Computed values

compound & space group & case & functional & result \\
\hline
W5Ag & Cmmm & -1% biaxial strain in the (001) plane & r2SCAN & distance from W to its farthest first-shell neighbor 3.227 Å; relative change in the (001) interplanar spacing 0.903 % \\
W2IrNi & Pmm2 & - & r2SCAN & distance from W to its farthest first-shell neighbor 2.814 Å \\
barium tungsten oxide Ba$_{2}$WO$_{5}$ & #62 & [100] axis strained uniaxially by +2.4% & r2SCAN & distance from W to its farthest first-shell neighbor 2.104 Å; average lateral strain -0.539 % \\
monoclinic tungstia & #14 & [100] axis strained uniaxially by -3% & r2SCAN & distance from W to its farthest first-shell neighbor 2.204 Å; average lateral strain 0.951 % \\